Simulation summary

We ran r2SCAN on Li₅Zn₂GaN₄ (space group No. 82) and found that its net spin moment is 0.00 μ_B/atom.